{"formula": "LiPN2", "sg": "I-42d", "case": "+2% uniaxial strain along [100], other dimensions held", "xc": "AM05", "me* [m_e]": 0.46}
{"formula": "3C-SiC", "sg": "F-43m", "case": "+2% uniaxial strain along [001]", "xc": "PBE", "me* [m_e]": 0.30, "experiment": "unstrained SiC (3C, F-43m): electron mass = 0.32 m_e (conductivity)"}
{"formula": "gallium phosphide", "case": "-0.75% (001) biaxial strain", "xc": "rSCAN", "me* [m_e]": 0.31, "experiment": "unstrained GaP (zincblende, F-43m): electron mass = 0.35 m_e (X minimum)"}
{"formula": "B1 lithium chloride", "xc": "PW91", "me* [m_e]": 0.47}
{"formula": "Be1 Se2 Zn1", "sg": "No. 160", "case": "(0001) biaxial strain, ε∥ = +1.5%, ε⊥ = 0", "xc": "r²SCAN", "me* [m_e]": 0.17}
{"formula": "Al3 As2 P1", "sg": "No. 119", "xc": "PBEsol", "remark": "doubtful", "me* [m_e]": 0.32}
{"formula": "rutile magnesium fluoride", "case": "under uniaxial strain of +2% in the [001] direction", "xc": "PBEsol", "me* [m_e]": 0.52}
{"formula": "ordered In0.5Al0.5N", "sg": "No. 166", "case": "strained +1.12% in shear between [1-100] and [0001]", "xc": "LDA", "me* [m_e]": 0.33}
{"formula": "N2 Sc1 Y1", "sg": "No. 156", "case": "in the YAlN2 lattice", "xc": "LDA", "me* [m_e]": 0.58}
{"formula": "rock-salt strontium telluride", "case": "-1.2% (110) biaxial strain", "xc": "WC", "remark": "doubtful", "me* [m_e]": 0.33}
{"formula": "Na2O", "sg": "Fm-3m", "xc": "PBEsol", "me* [m_e]": 0.32}
{"formula": "ordered Mg0.5Zn0.5O", "sg": "No. 115", "xc": "PW91", "me* [m_e]": 0.26}
{"formula": "Ca3NSb", "sg": "Pm-3m", "xc": "PBE", "me* [m_e]": 0.17}
{"formula": "rock-salt rubidium chloride", "sg": "No. 225", "xc": "PBEsol", "me* [m_e]": 0.42, "experiment": "electron mass = 1.03 m_e (polaron mass, cyclotron resonance)"}
{"formula": "defect chalcopyrite mercury thiogallate", "xc": "PBEsol", "me* [m_e]": 0.18}
{"formula": "aluminum nitride", "case": "(0001) biaxial strain, ε∥ = +2%, ε⊥ = 0", "xc": "LAK", "me* [m_e]": 0.31}
{"formula": "Sr2ZnN2", "sg": "I4/mmm", "xc": "PBEsol", "me* [m_e]": 0.33}
{"formula": "Al1 B2 N3", "sg": "No. 119", "xc": "LDA", "me* [m_e]": 0.43}
{"formula": "cubic cesium calcium bromide", "xc": "GLLB-SC", "me* [m_e]": 0.37}
{"formula": "rutile SnO2", "sg": "P42/mnm", "xc": "PBEsol", "me* [m_e]": 0.17, "experiment": "electron mass = 0.3 m_e (density-of-states)"}
{"formula": "zinc-blende boron nitride", "case": "under uniaxial strain of +1.2% in the [110] direction", "xc": "PBEsol", "me* [m_e]": 0.38}
{"formula": "Al3 Ba3 Ge1 H3 Si2", "sg": "No. 146", "xc": "PBEsol", "me* [m_e]": 0.25}
{"formula": "indium phosphide", "case": "+1.5% (001) biaxial strain", "xc": "GLLB-SC", "me* [m_e]": 0.08, "experiment": "unstrained InP (F-43m): electron mass = 0.077 m_e (conductivity)"}
{"formula": "Cl1 H1 Pb1", "sg": "No. 129", "xc": "GLLB-SC", "remark": "doubtful", "me* [m_e]": 0.34}
{"formula": "cubic lithium antimonide", "case": "-1.6% (001) biaxial strain", "xc": "r²SCAN", "me* [m_e]": 0.37}
{"formula": "c-boron arsenide", "xc": "PBEsol", "me* [m_e]": 0.29}
{"formula": "zinc oxide", "xc": "PBE", "me* [m_e]": 0.13, "experiment": "electron mass = 0.27 m_e (hexagonal, 300 K)"}
{"formula": "zinc-blende boron phosphide", "case": "P = 8 GPa", "xc": "LDA", "me* [m_e]": 0.31, "experiment": "BP (zincblende, F-43m) at ambient pressure: electron mass = 0.67 m_e (300 K)"}
{"formula": "lithium zirconium nitride", "sg": "No. 164", "case": "-0.8% (0001) biaxial strain", "xc": "LDA", "me* [m_e]": 0.65}
{"formula": "Ga1 N3 Sc1 Y1", "sg": "No. 156", "xc": "PBE", "me* [m_e]": 0.36}
{"formula": "zinc-blende hafnium carbide", "sg": "No. 216", "xc": "vdW-DF-cx", "remark": "doubtful: the gap is so narrow that the bands may be inverted", "me* [m_e]": 0.51}
{"formula": "C2 Si1 Zr1", "sg": "No. 156", "xc": "LDA (VWN)", "remark": "doubtful", "me* [m_e]": 0.24}